Relaxed structures from a DFT study of interstitial O near the interface of amorphous SiO2 on amorphous InGaZnO4

They can include metastable forms and reference structures, such as a clean host or a free molecule. Learned potentials proposed many of the starting structures, and made any amorphous part.

A periodic cell (Ga20In20O151Si35Zn20, charge -2), relaxed in r2SCAN:
246
Lattice="11 0 0 0 11 0 0 0 26.3236" pbc="T T T"
O 6.876 4.543 -0.002
Si 9.3 10.044 0.109
O 7.611 9.954 0.168
O 9.756 0.529 0.357
O 6.725 1.883 0.393
O 4.637 3.748 0.547
O 1.519 7.491 0.5
Zn 8.85 2.122 0.612
Zn 0.451 5.776 0.584
Ga 6.275 0.152 0.717
O 2.169 2.518 0.692
O 2.138 10.478 0.772
In 5.39 5.78 0.968
O 9.549 6.026 0.971
O 6.646 7.438 1.144
O 9.972 9.025 1.198
In 8.629 7.534 1.93
Ga 0.894 8.672 1.94
Zn 2.958 3.877 2.003
O 8.991 3.26 2.137
In 1.901 1.007 2.181
O 1.037 4.725 2.176
O 6.044 10.749 2.462
O 4.255 5.385 2.683
Zn 4.606 9.35 2.713
Ga 10.646 3.608 2.827
O 2.696 8.436 2.804
O 5.948 2.842 3.113
O 10.924 7.434 3.089
O 0.725 10.228 3.084
O 0.355 1.973 3.197
O 3.516 10.9 3.304
O 3.074 2.493 3.409
Zn 7.825 2.534 3.478
O 8.14 8.544 3.655
Ga 5.518 4.492 3.803
Zn 3.617 6.985 3.78
Zn 7.423 10.294 3.835
O 6.974 5.621 3.856
In 5.032 1.186 3.983
Zn 0.77 5.869 3.951
Ga 2.221 9.856 4.141
O 8.549 0.845 4.176
O 5.113 8.193 4.248
O 10.312 4.518 4.45
In 10.628 0.605 4.612
In 9.926 8.145 4.805
O 2.394 6.109 4.947
Zn 6.803 7.388 4.863
Ga 2.551 2.177 5.192
O 6.183 10.873 5.236
O 1.728 0.519 5.321
In 8.371 4.946 5.368
O 7.304 3.156 5.466
O 4.737 4.599 5.468
O 2.543 8.944 5.649
O 10.499 9.842 5.714
O 4.28 1.912 5.838
O 8.529 6.948 5.801
Zn 5.05 9.297 5.946
O 1.798 3.587 6.107
O 0.154 6.935 6.09
In 7.939 1.24 6.322
O 10.117 1.851 6.267
Zn 10.856 3.649 6.29
Ga 3.106 4.924 6.335
Ga 1.864 7.476 6.511
Ga 5.607 3.505 6.723
O 6.21 7.925 6.934
In 2.008 10.428 7.243
O 9.455 4.76 7.252
O 3.022 6.372 7.448
O 4.172 10.127 7.411
O 6.163 1.858 7.481
O 8.152 10.499 7.471
Ga 4.523 0.914 7.602
O 6.588 4.897 7.619
Ga 10.04 6.575 7.556
Zn 10.033 9.801 7.611
O 2.718 1.286 7.949
O 3.939 3.849 7.933
Ga 7.502 8.818 7.892
O 1.495 8.56 8.13
O 9.216 8.091 8.223
Zn 10.382 1.653 8.317
O 8.511 2.241 8.38
Zn 5.608 6.641 8.373
O 0.301 10.97 8.419
Ga 7.957 4.027 8.576
Ga 2.451 2.891 8.686
O 0.612 3.193 8.84
O 0.381 6.084 8.794
Ga 6.809 1.465 9.305
O 5.082 0.693 9.426
In 2.282 6.984 9.411
O 4.332 7.664 9.513
O 6.887 9.031 9.618
Ga 10.798 4.624 9.725
O 6.628 3.274 9.9
Zn 4.844 4.052 9.851
O 8.951 4.899 9.893
In 4.83 9.624 10.046
Zn 0.928 9.706 10.009
O 3.245 2.837 10.405
O 6.24 6.023 10.383
O 3.431 5.455 10.528
O 7.737 0.782 10.72
O 2.706 10.153 10.705
In 8.377 9.774 10.844
O 10.35 10.409 10.902
O 1.334 7.965 11.084
Ga 7.915 5.863 11.165
Ga 4.726 6.592 11.319
In 3.445 0.986 11.415
O 0.534 4.944 11.386
O 9.82 2.526 11.491
Zn 2.354 4.148 11.566
O 8.949 7.304 11.628
In 7.739 2.631 11.794
Ga 10.697 0.939 11.912
O 5.03 10.647 11.864
O 1.399 1.593 12.156
O 4.661 8.197 12.158
In 0.103 6.912 12.384
O 5.758 2.481 12.489
O 7.648 4.645 12.525
Zn 10.522 3.876 12.702
In 2.713 8.877 12.694
O 7.551 9.67 12.735
O 4.522 5.58 13.066
Ga 5.659 9.561 13.286
O 2.162 6.839 13.427
Zn 8.408 8.033 13.421
O 9.986 0.102 13.48
O 3.676 1.279 13.53
O 2.372 4.176 13.513
O 10.158 5.546 13.7
O 10.307 8.41 13.699
Zn 8 0.265 13.815
Si 5.246 1.645 13.829
O 1.377 10.035 13.786
In 6.077 4.342 13.919
Si 3.095 5.599 13.917
O 8.284 2.192 14.021
O 6.104 0.3 14.164
In 1.902 2.156 14.18
Si 10.838 9.866 14.171
O 10.875 2.787 14.268
O 6.724 7.933 14.369
O 4.107 9.362 14.479
O 5.323 2.756 14.973
Si 9.465 2.62 15.052
Si 9.719 5.529 15.259
O 6.328 5.507 15.531
O 3.411 5.626 15.508
O 9.065 4.09 15.635
O 8.669 6.725 15.576
Si 7.018 6.924 15.606
O 10.386 10.038 15.746
O 0.061 5.721 16.142
Si 4.035 9.733 16.054
O 2.034 2.141 16.185
O 9.701 1.571 16.267
O 5.358 10.524 16.521
O 2.751 10.618 16.491
O 7.923 10.75 16.57
Si 9.523 0.019 16.69
Si 3.608 5.152 17.041
O 6.593 7.602 17.021
O 4.055 8.423 17.011
Si 2.494 1.046 17.237
O 4.399 3.776 17.169
Si 6.545 0.192 17.327
O 6.353 1.799 17.432
Si 0.595 5.561 17.638
O 2.11 5.011 17.682
Si 5.186 7.594 17.816
Si 5.01 2.546 17.974
O 4.475 6.158 17.98
O 3.837 1.437 18.08
O 9.981 10.773 18.216
O 0.568 7.051 18.296
O 1.361 0.873 18.389
O 10.598 4.603 18.502
O 6.549 10.639 18.862
Si 10.947 0.716 19.107
O 10.12 2.099 19.285
O 5.631 8.183 19.281
O 5.425 3.097 19.459
O 2.608 8.204 19.608
Si 1.186 7.433 19.72
Si 10.355 3.614 19.75
Si 5.862 9.66 19.93
O 3.138 3.975 20.431
O 4.351 10.053 20.408
O 0.183 8.411 20.534
O 0.197 0.057 20.559
O 1.436 6.074 20.55
O 0.658 3.578 20.693
Si 4.722 3.851 20.677
O 9.111 4.121 20.686
O 5.238 5.38 20.872
Si 3.34 8.893 20.886
Si 1.812 4.606 21.075
O 6.725 9.717 21.293
Si 0.6 9.738 21.38
O 2.179 9.628 21.742
O 4.049 7.699 21.75
O 4.97 3.018 22.044
Si 5.007 6.435 22.072
Si 8.822 3.948 22.268
O 6.483 6.966 22.406
O 7.553 2.993 22.514
O 1.947 4.752 22.672
O 8.905 8.003 22.84
O 10.838 9.777 22.783
Si 6.75 10.334 22.804
O 6.078 0.809 22.876
Si 6.117 2.41 22.998
O 10.159 3.412 22.995
O 8.515 5.381 23.019
O 8.333 10.569 23.13
Si 7.843 6.861 23.225
O 4.384 5.6 23.343
Si 9.428 9.429 23.439
Si 2.933 5.079 23.894
O 6.078 9.338 23.858
O 5.798 2.881 24.515
Si 10.573 3.425 24.569
O 2.359 6.354 24.726
O 0.757 2.35 24.786
O 2.984 3.703 24.758
O 7.563 6.899 24.828
O 9.672 9.332 25.02
O 3.016 0.936 25.072
O 2.838 9.084 25.062
O 10.904 4.919 25.156
O 9.145 3.144 25.323
Si 2.265 2.374 25.406
In 8.697 5.24 25.638
Si 2.743 7.584 25.718
In 6.17 8.434 25.663
Si 3.17 10.492 25.861
Si 5.95 3.206 26.095
O 4.288 7.275 26.215
O 4.772 10.306 26.314

A periodic cell (Ga20In20O151Si35Zn20), relaxed in r2SCAN:
246
Lattice="11 0 0 0 11 0 0 0 26.3236" pbc="T T T"
Si 9.319 10.084 0.105
O 4.752 10.3 0.071
O 7.626 9.975 0.177
O 9.766 0.559 0.423
O 6.727 1.9 0.422
O 1.555 7.486 0.524
Zn 8.845 2.153 0.634
O 4.639 3.759 0.584
Zn 0.458 5.794 0.589
Ga 6.285 0.163 0.732
O 2.162 2.514 0.736
O 2.098 10.437 0.815
In 5.413 5.807 0.934
O 9.555 6.036 1
O 6.662 7.471 1.161
O 10.008 9.051 1.18
In 8.652 7.58 1.924
Ga 0.93 8.744 1.906
Zn 3.007 3.896 1.98
In 1.901 1.019 2.204
O 9.056 3.251 2.195
O 1.075 4.753 2.2
O 6.065 10.8 2.495
O 4.315 5.429 2.683
Zn 4.623 9.401 2.701
O 2.709 8.48 2.839
Ga 10.697 3.639 2.878
O 10.961 7.499 3.092
O 0.743 10.274 3.143
O 6.014 2.875 3.157
O 0.466 2.046 3.34
O 3.518 10.951 3.326
O 3.157 2.558 3.441
Zn 7.872 2.522 3.501
Zn 3.675 7.017 3.743
O 8.178 8.575 3.686
Ga 5.576 4.543 3.786
O 7.039 5.661 3.915
Zn 0.815 5.935 3.904
Zn 7.415 10.315 3.872
In 5.045 1.235 3.995
O 8.577 0.845 4.234
O 5.144 8.245 4.244
Ga 2.253 9.867 4.165
O 10.369 4.568 4.506
In 10.661 0.631 4.665
In 9.976 8.201 4.806
O 2.431 6.169 4.935
Zn 6.843 7.438 4.865
Ga 2.575 2.241 5.172
O 6.162 10.917 5.271
O 1.782 0.586 5.4
O 4.79 4.626 5.449
In 8.405 4.981 5.41
O 7.317 3.171 5.545
O 2.682 9.032 5.716
O 10.644 9.853 5.767
O 4.287 1.941 5.911
O 8.608 6.999 5.876
Zn 5.027 9.35 5.955
O 0.21 7.023 6.123
O 10.134 1.903 6.3
O 1.89 3.594 6.267
Zn 10.896 3.697 6.322
Ga 3.175 5.011 6.278
In 7.953 1.273 6.35
Ga 1.911 7.555 6.522
Ga 5.655 3.525 6.715
O 6.235 7.975 6.892
O 9.484 4.806 7.298
In 2.029 10.519 7.264
O 8.227 10.511 7.397
O 3.012 6.4 7.452
Ga 10.036 6.653 7.537
O 6.171 1.854 7.598
O 6.657 4.921 7.593
Zn 10.085 9.844 7.639
O 4.264 10.194 7.565
Ga 4.529 1.014 7.653
Ga 7.544 8.863 7.83
O 4.04 3.933 7.903
O 2.771 1.312 8.205
O 1.591 8.642 8.19
Zn 10.394 1.697 8.322
Zn 5.76 6.633 8.301
O 9.23 8.154 8.304
O 8.518 2.249 8.446
O 0.345 0.035 8.451
Ga 2.424 3.081 8.461
Ga 8.004 4.06 8.586
O 0.588 3.284 8.738
O 0.377 6.193 8.826
Ga 6.845 1.505 9.4
In 2.319 6.978 9.41
O 4.388 7.694 9.408
O 6.85 9.164 9.523
O 5.055 0.783 9.68
Ga 10.817 4.684 9.691
In 4.777 9.687 9.742
Zn 4.861 4.147 9.835
O 6.643 3.343 9.91
O 8.982 4.888 9.942
Zn 0.972 9.663 9.973
O 3.142 3.096 10.268
O 6.406 6.212 10.258
O 3.583 5.618 10.59
O 2.823 10.17 10.671
O 7.732 0.726 10.823
In 8.388 9.62 10.815
O 10.335 10.306 10.812
In 3.157 1.165 10.944
Ga 4.902 6.912 11.126
O 1.456 8.011 11.136
Ga 7.954 5.862 11.203
O 0.607 4.984 11.334
O 9.83 2.549 11.42
Zn 2.476 4.351 11.592
O 9.016 7.289 11.673
Ga 10.572 0.887 11.754
In 7.793 2.706 11.756
O 1.277 1.549 11.941
O 4.814 8.75 11.906
O 5.791 2.473 12.383
In 0.16 6.896 12.351
O 7.616 4.657 12.56
Zn 10.741 3.802 12.656
In 2.741 8.93 12.716
O 7.595 9.47 12.717
O 3.643 1.095 13.024
O 5.05 6.47 12.957
O 4.393 5.185 13.221
O 9.934 0.059 13.357
O 2.195 6.785 13.427
Si 5.141 1.502 13.538
O 2.226 4.07 13.533
Zn 8.545 7.952 13.539
Ga 5.784 9.216 13.49
Zn 7.927 0.218 13.575
O 5.968 0.105 13.678
O 10.276 5.477 13.656
O 10.453 8.405 13.691
O 1.392 10.216 13.762
In 1.848 1.806 13.981
O 8.187 2.114 13.985
In 6.176 4.059 14.03
Si 2.911 5.47 14.047
Si 10.845 9.913 14.124
O 10.844 2.616 14.177
O 4.079 9.19 14.476
O 6.777 7.985 14.551
O 5.142 2.449 14.824
Si 9.436 2.527 14.969
Si 9.767 5.429 15.187
O 8.682 6.634 15.423
O 9.034 4.018 15.494
O 6.29 5.427 15.469
O 3.262 5.596 15.604
Si 7.038 6.803 15.648
O 10.358 10.065 15.678
O 2.141 1.921 15.944
Si 4.058 9.626 16.061
O 9.637 1.548 16.235
O 0.047 5.588 16.153
O 5.353 10.562 16.281
O 2.736 10.422 16.529
O 7.874 10.709 16.507
Si 9.467 10.995 16.655
O 4.253 8.366 17.041
Si 2.473 0.923 17.136
O 4.378 3.698 17.096
Si 3.541 5.058 17.112
O 6.692 7.337 17.134
Si 6.486 0.142 17.252
O 6.301 1.746 17.412
Si 0.546 5.451 17.673
O 2.056 4.869 17.758
Si 5.264 7.441 17.897
O 3.779 1.352 18.015
Si 4.945 2.471 17.959
O 4.433 6.064 18.022
O 1.256 0.899 18.2
O 9.921 10.729 18.175
O 0.529 6.956 18.284
O 10.527 4.514 18.517
O 6.417 10.5 18.739
Si 10.916 0.673 19.042
O 10.069 2.028 19.302
O 5.327 3.031 19.44
O 5.685 8.047 19.35
O 2.563 8.081 19.596
Si 1.117 7.355 19.721
Si 10.314 3.537 19.787
Si 5.824 9.576 19.914
O 4.298 9.937 20.346
O 0.287 0 20.453
O 3.109 3.996 20.454
O 0.125 8.371 20.495
O 1.311 6.009 20.584
O 0.638 3.494 20.703
Si 4.688 3.811 20.685
O 9.083 4.064 20.721
O 5.274 5.315 20.875
Si 3.299 8.783 20.867
Si 1.757 4.558 21.107
Si 0.584 9.691 21.332
O 6.686 9.749 21.263
O 4.027 7.611 21.736
O 2.147 9.519 21.731
O 4.936 2.977 22.047
Si 5.01 6.372 22.071
Si 8.8 3.931 22.308
O 6.469 6.941 22.425
O 7.518 2.997 22.568
O 1.91 4.704 22.704
O 10.794 9.808 22.714
Si 6.718 10.335 22.791
O 6.04 0.801 22.896
O 8.887 8.013 22.857
Si 6.081 2.399 23.022
O 10.143 3.397 23.029
O 8.519 5.381 23.043
O 8.299 10.576 23.11
Si 7.837 6.858 23.236
O 4.373 5.537 23.336
Si 9.41 9.455 23.418
O 6.055 9.332 23.848
Si 2.918 5.049 23.904
O 5.749 2.862 24.542
Si 10.566 3.426 24.598
O 2.368 6.342 24.73
O 0.737 2.34 24.835
O 2.967 3.691 24.799
O 7.564 6.909 24.844
O 9.689 9.409 25.001
O 2.993 0.92 25.135
O 2.837 9.082 25.083
O 10.906 4.921 25.181
Si 2.247 2.364 25.442
O 9.134 3.164 25.356
In 8.706 5.261 25.65
Si 2.756 7.572 25.715
In 6.188 8.45 25.657
Si 3.152 10.472 25.905
Si 5.941 3.209 26.108
O 4.309 7.28 26.199
O 6.873 4.548 26.318

A periodic cell (Ga20In20O151Si35Zn20), relaxed in r2SCAN:
246
Lattice="11 0 0 0 11 0 0 0 26.3236" pbc="T T T"
O 4.768 10.297 0.044
Si 9.325 10.074 0.121
O 7.633 9.967 0.18
O 6.736 1.89 0.404
O 9.777 0.545 0.452
O 1.545 7.478 0.515
Zn 8.852 2.145 0.606
O 4.654 3.745 0.564
Zn 0.454 5.776 0.594
Ga 6.29 0.156 0.729
O 2.168 2.51 0.72
O 2.12 10.443 0.799
In 5.409 5.793 0.926
O 9.547 6.019 0.988
O 6.642 7.469 1.161
O 9.999 9.027 1.19
In 8.634 7.557 1.911
Ga 0.915 8.696 1.915
Zn 2.996 3.876 1.978
In 1.9 0.999 2.188
O 9.041 3.227 2.185
O 1.059 4.723 2.2
O 6.065 10.767 2.486
O 4.303 5.393 2.67
Zn 4.628 9.357 2.7
O 2.716 8.44 2.826
Ga 10.688 3.598 2.865
O 10.957 7.453 3.09
O 0.742 10.232 3.124
O 6.004 2.828 3.151
O 0.445 1.998 3.319
O 3.519 10.914 3.308
O 3.139 2.525 3.433
Zn 7.862 2.465 3.474
Zn 3.667 6.978 3.744
O 8.171 8.532 3.686
Ga 5.552 4.493 3.776
O 7.015 5.609 3.906
Zn 0.794 5.887 3.925
Zn 7.407 10.269 3.866
In 5.039 1.188 3.99
Ga 2.254 9.834 4.145
O 8.567 0.802 4.224
O 5.148 8.196 4.249
O 10.356 4.501 4.506
In 10.649 0.582 4.652
In 9.968 8.16 4.8
O 2.429 6.111 4.932
Zn 6.839 7.383 4.874
Ga 2.565 2.197 5.167
O 6.158 10.87 5.269
O 1.767 0.541 5.37
O 4.764 4.561 5.44
In 8.393 4.914 5.375
O 7.292 3.115 5.559
O 2.677 8.984 5.689
O 8.6 6.931 5.846
O 10.667 9.802 5.762
O 4.277 1.883 5.896
Zn 5.041 9.29 5.962
O 0.211 6.952 6.082
O 10.115 1.82 6.314
O 1.856 3.541 6.264
Zn 10.861 3.618 6.327
Ga 3.159 4.953 6.29
In 7.926 1.206 6.351
Ga 1.917 7.495 6.489
Ga 5.633 3.461 6.702
O 6.223 7.915 6.94
In 1.98 10.448 7.228
O 9.44 4.735 7.282
O 3.062 6.379 7.435
O 8.227 10.43 7.361
Ga 10.024 6.575 7.491
Ga 4.498 0.942 7.645
O 6.14 1.789 7.602
O 6.577 4.871 7.631
Zn 10.077 9.761 7.63
O 4.254 10.116 7.563
O 3.982 3.841 7.882
Ga 7.555 8.79 7.868
O 2.724 1.227 8.125
O 1.557 8.581 8.14
Zn 10.344 1.611 8.345
Zn 5.628 6.579 8.322
O 9.244 8.067 8.268
Ga 2.362 2.978 8.44
O 8.482 2.199 8.46
O 0.318 10.954 8.481
Ga 7.95 4.015 8.591
O 0.534 3.203 8.758
O 0.378 6.091 8.755
Ga 6.805 1.457 9.409
In 2.26 6.962 9.385
O 4.343 7.601 9.512
O 6.893 9.138 9.554
O 5.006 0.714 9.668
Ga 10.759 4.638 9.666
In 4.786 9.598 9.696
Zn 4.793 3.976 9.773
O 6.606 3.286 9.916
O 8.925 4.908 9.916
Zn 0.902 9.665 10.007
O 3.102 2.942 10.235
O 6.285 6.087 10.372
O 3.401 5.442 10.468
O 2.82 10.072 10.77
O 7.641 0.72 10.87
O 10.285 10.354 10.892
In 3.184 1.062 11.035
In 8.311 9.667 10.975
O 1.319 7.993 11.072
Ga 7.916 5.876 11.2
Ga 4.715 6.511 11.222
O 0.499 4.961 11.331
O 9.772 2.544 11.447
Zn 2.309 4.176 11.507
O 8.913 7.349 11.685
Ga 10.587 0.924 11.828
In 7.734 2.688 11.807
O 5.275 9.184 11.887
O 1.295 1.593 11.993
O 4.408 8.053 12.23
In 0.095 6.901 12.337
O 5.722 2.535 12.374
O 7.602 4.68 12.565
Zn 10.57 3.855 12.664
In 2.562 8.927 12.778
O 4.489 5.572 13.007
O 7.725 9.631 12.989
O 3.644 1.106 13.105
O 2.353 4.129 13.445
O 2.131 6.819 13.394
O 10.008 0.167 13.468
Si 5.119 1.618 13.596
Zn 8.538 7.956 13.587
O 10.19 5.54 13.664
O 10.454 8.454 13.682
Ga 5.866 9.432 13.687
Zn 8.018 0.346 13.842
O 6.036 0.302 13.858
In 5.976 4.279 13.897
Si 3.058 5.561 13.872
O 1.396 10.227 13.861
In 1.894 2.007 14.021
O 8.242 2.239 14.052
O 10.88 2.767 14.221
Si 10.843 9.944 14.184
O 6.619 7.842 14.394
O 4.1 9.332 14.497
O 5.029 2.662 14.796
Si 9.485 2.64 15.04
Si 9.747 5.533 15.219
O 8.639 6.737 15.409
O 6.351 5.383 15.525
O 3.413 5.607 15.454
O 9.104 4.11 15.626
Si 6.98 6.82 15.617
O 10.339 10.055 15.736
O 2.114 2.053 16.001
O 0.032 5.796 16.144
Si 4.032 9.724 16.084
O 9.712 1.595 16.253
O 5.38 10.574 16.351
O 2.731 10.555 16.533
O 7.895 10.803 16.5
Si 9.498 0.051 16.689
Si 3.583 5.132 17
O 6.623 7.487 17.041
O 4.388 3.761 17.099
O 4.15 8.449 17.056
Si 2.47 1.039 17.171
Si 6.512 0.211 17.282
O 6.307 1.811 17.393
O 2.082 4.986 17.619
Si 0.578 5.571 17.638
O 4.447 6.134 17.947
Si 5.219 7.541 17.859
O 3.793 1.437 18.041
Si 4.965 2.55 17.961
O 9.926 10.799 18.216
O 1.268 0.975 18.251
O 0.583 7.05 18.305
O 10.584 4.602 18.487
O 6.485 10.588 18.777
Si 10.919 0.754 19.079
O 10.07 2.116 19.298
O 5.686 8.128 19.306
O 5.383 3.108 19.432
O 2.619 8.161 19.626
Si 1.178 7.427 19.742
Si 10.34 3.631 19.758
Si 5.867 9.634 19.919
O 3.131 4.014 20.419
O 4.353 10.016 20.377
O 0.273 0.078 20.495
O 0.182 8.436 20.521
O 1.383 6.07 20.584
O 0.658 3.564 20.677
Si 4.712 3.869 20.671
O 9.118 4.165 20.705
O 5.253 5.389 20.869
Si 3.343 8.871 20.898
Si 1.796 4.602 21.087
O 6.741 9.751 21.267
Si 0.615 9.765 21.356
O 2.187 9.624 21.74
O 4.063 7.695 21.772
O 4.966 3.03 22.031
Si 5.021 6.429 22.085
Si 8.83 3.977 22.286
O 6.496 6.966 22.425
O 7.547 3.037 22.524
O 1.949 4.719 22.685
O 10.829 9.842 22.743
O 6.077 0.832 22.849
Si 6.753 10.36 22.788
O 8.915 8.04 22.863
Si 6.115 2.43 22.989
O 10.165 3.423 23.005
O 8.543 5.409 23.059
O 8.33 10.604 23.124
Si 7.86 6.89 23.243
O 4.391 5.582 23.345
Si 9.44 9.479 23.433
O 6.08 9.367 23.848
Si 2.939 5.064 23.899
O 5.789 2.875 24.516
Si 10.582 3.427 24.578
O 2.366 6.345 24.724
O 0.757 2.344 24.809
O 2.986 3.698 24.785
O 7.577 6.933 24.849
O 9.711 9.416 25.014
O 3.013 0.925 25.115
O 2.841 9.081 25.074
O 10.916 4.918 25.175
O 9.149 3.152 25.329
Si 2.264 2.369 25.425
In 8.713 5.256 25.625
Si 2.752 7.573 25.712
In 6.181 8.457 25.652
Si 3.166 10.476 25.887
Si 5.958 3.206 26.089
O 4.305 7.277 26.198
O 6.887 4.546 26.31

A periodic cell (Ga20In20O151Si35Zn20), relaxed in r2SCAN:
246
Lattice="11 0 0 0 11 0 0 0 26.3236" pbc="T T T"
Si 9.32 10.085 0.107
O 4.756 10.305 0.064
O 7.627 9.977 0.169
O 9.765 0.558 0.437
O 6.727 1.905 0.416
O 1.548 7.492 0.523
Zn 8.844 2.153 0.635
O 4.64 3.761 0.592
Zn 0.455 5.795 0.593
Ga 6.289 0.167 0.727
O 2.168 2.514 0.734
O 2.105 10.442 0.812
In 5.409 5.811 0.932
O 9.548 6.034 1
O 6.646 7.484 1.169
O 10.002 9.046 1.181
In 8.642 7.577 1.918
Ga 0.929 8.733 1.908
Zn 3.009 3.893 1.98
In 1.915 1.016 2.201
O 9.057 3.246 2.198
O 1.079 4.748 2.196
O 6.076 10.791 2.488
O 4.319 5.423 2.684
Zn 4.64 9.385 2.694
O 2.726 8.469 2.829
Ga 10.705 3.628 2.87
O 10.972 7.49 3.092
O 0.753 10.26 3.142
O 6.02 2.861 3.152
O 0.473 2.034 3.331
O 3.533 10.94 3.318
O 3.164 2.547 3.436
Zn 7.88 2.51 3.504
Zn 3.684 7.01 3.744
O 8.185 8.559 3.689
Ga 5.579 4.528 3.779
O 7.041 5.647 3.915
Zn 0.822 5.923 3.905
Zn 7.427 10.3 3.859
In 5.057 1.22 3.993
O 8.59 0.827 4.226
O 5.157 8.233 4.247
Ga 2.272 9.853 4.152
O 10.38 4.552 4.498
In 10.674 0.614 4.654
In 9.986 8.19 4.806
O 2.441 6.153 4.932
Zn 6.856 7.421 4.872
Ga 2.583 2.228 5.166
O 6.182 10.901 5.266
O 1.789 0.571 5.391
O 4.793 4.596 5.445
In 8.414 4.959 5.396
O 7.332 3.141 5.536
O 2.682 9.021 5.706
O 10.622 9.849 5.779
O 4.29 1.916 5.907
O 8.624 6.975 5.87
Zn 5.051 9.332 5.952
O 0.227 7.015 6.115
In 7.971 1.237 6.34
O 10.157 1.871 6.3
O 1.899 3.579 6.258
Zn 10.908 3.669 6.306
Ga 3.182 4.992 6.275
Ga 1.932 7.537 6.514
Ga 5.663 3.495 6.706
O 6.252 7.955 6.9
O 9.502 4.776 7.27
In 2.02 10.502 7.251
O 3.053 6.392 7.439
Ga 10.049 6.624 7.522
O 8.205 10.5 7.453
Ga 4.53 0.983 7.646
O 6.176 1.818 7.574
O 6.671 4.892 7.572
O 4.272 10.162 7.557
Zn 10.074 9.832 7.653
O 4.055 3.907 7.912
Ga 7.552 8.828 7.867
O 2.776 1.284 8.204
O 1.62 8.629 8.184
Zn 10.413 1.675 8.332
Zn 5.749 6.587 8.279
O 9.248 8.124 8.299
O 8.533 2.217 8.419
O 0.352 0.002 8.473
Ga 2.448 3.053 8.483
Ga 8.02 4.025 8.558
O 0.614 3.255 8.748
O 0.409 6.162 8.793
Ga 6.864 1.448 9.348
In 2.335 6.974 9.398
O 4.428 7.644 9.417
O 6.864 9.089 9.572
O 5.064 0.738 9.665
Ga 10.85 4.668 9.676
In 4.788 9.636 9.71
O 6.667 3.288 9.883
Zn 4.881 4.098 9.852
O 9.014 4.882 9.88
Zn 0.986 9.648 9.988
O 6.405 6.096 10.248
O 3.162 3.076 10.291
O 3.53 5.615 10.589
O 2.892 10.127 10.733
O 7.721 0.652 10.771
In 8.407 9.581 10.866
O 10.36 10.287 10.864
In 3.192 1.14 10.98
Ga 4.925 6.793 11.147
O 1.438 7.992 11.102
Ga 7.988 5.811 11.158
O 9.833 2.487 11.369
O 0.558 4.968 11.362
Zn 2.435 4.358 11.588
O 8.977 7.289 11.642
In 7.797 2.592 11.706
Ga 10.624 0.873 11.805
O 1.318 1.566 11.961
O 4.784 8.484 12.02
In 0.122 6.924 12.343
O 5.811 2.465 12.357
O 7.854 4.556 12.511
Zn 10.449 3.885 12.603
O 5.193 5.592 12.694
In 2.709 8.889 12.74
O 7.572 9.463 12.771
O 3.644 1.169 13.064
O 9.931 0.079 13.397
Si 5.162 1.529 13.548
O 2.538 4.227 13.516
O 2.011 6.891 13.505
Zn 8.505 7.901 13.545
Ga 5.769 9.165 13.521
O 5.944 0.1 13.667
Zn 7.917 0.198 13.667
O 10.252 5.535 13.694
O 10.371 8.412 13.674
O 1.365 10.144 13.746
O 4.475 6.188 13.814
In 6.284 4.084 13.945
In 1.904 2.056 13.962
O 8.213 2.11 13.99
O 10.856 2.713 14.112
Si 2.912 5.695 14.143
Si 10.826 9.895 14.132
O 6.726 7.808 14.472
O 4.081 9.214 14.496
O 5.213 2.515 14.802
Si 9.474 2.545 14.954
Si 9.772 5.451 15.234
O 9.065 4.019 15.51
O 6.419 5.278 15.536
O 8.687 6.646 15.512
O 3.016 5.706 15.746
Si 7.028 6.724 15.667
O 10.338 10.031 15.691
O 2.112 2.026 15.938
Si 4.04 9.685 16.068
O 9.726 1.548 16.196
O 0.055 5.595 16.192
O 5.358 10.591 16.29
O 2.724 10.515 16.486
O 7.874 10.789 16.494
Si 9.484 0.012 16.647
Si 2.45 1.006 17.11
O 4.326 3.769 17.085
O 6.597 7.342 17.093
O 4.189 8.437 17.073
Si 3.445 5.102 17.184
Si 6.481 0.202 17.254
O 6.278 1.804 17.4
Si 0.509 5.469 17.726
Si 4.921 2.541 17.935
O 1.997 4.843 17.895
Si 5.198 7.484 17.899
O 3.759 1.417 17.993
O 4.354 6.119 18.066
O 1.235 0.959 18.177
O 9.915 10.761 18.176
O 0.516 6.982 18.315
O 10.443 4.566 18.547
O 6.422 10.557 18.742
Si 10.91 0.714 19.036
O 10.047 2.057 19.309
O 5.678 8.096 19.332
O 5.306 3.092 19.419
O 2.558 8.118 19.616
Si 1.114 7.389 19.746
Si 10.275 3.566 19.803
Si 5.82 9.62 19.907
O 4.296 9.979 20.348
O 0.304 0.039 20.441
O 3.094 4.013 20.481
O 0.122 8.411 20.511
O 1.314 6.052 20.623
O 0.612 3.538 20.698
Si 4.678 3.846 20.683
O 9.047 4.075 20.749
O 5.255 5.353 20.873
Si 3.3 8.826 20.88
Si 1.74 4.585 21.119
Si 0.584 9.736 21.335
O 6.684 9.769 21.259
O 4.036 7.658 21.748
O 2.147 9.562 21.743
O 4.949 3 22.033
Si 5.001 6.402 22.077
Si 8.79 3.94 22.337
O 6.469 6.946 22.437
O 7.517 3.001 22.609
O 1.886 4.706 22.72
O 10.778 9.857 22.707
Si 6.705 10.345 22.792
O 6.022 0.809 22.894
O 8.889 8.027 22.862
Si 6.069 2.407 23.026
O 10.143 3.406 23.037
O 8.517 5.391 23.077
O 8.282 10.587 23.125
Si 7.837 6.876 23.25
O 4.354 5.557 23.331
Si 9.406 9.475 23.42
O 6.039 9.337 23.842
Si 2.905 5.059 23.906
O 5.72 2.862 24.544
Si 10.57 3.429 24.605
O 2.356 6.351 24.733
O 0.741 2.342 24.836
O 2.967 3.702 24.804
O 7.566 6.933 24.858
O 9.7 9.422 25
O 2.999 0.926 25.13
O 2.836 9.088 25.081
O 10.91 4.924 25.187
Si 2.251 2.37 25.441
O 9.139 3.166 25.363
In 8.704 5.265 25.644
Si 2.75 7.579 25.716
In 6.177 8.46 25.657
Si 3.156 10.478 25.899
Si 5.935 3.213 26.106
O 4.303 7.284 26.199
O 6.866 4.555 26.302
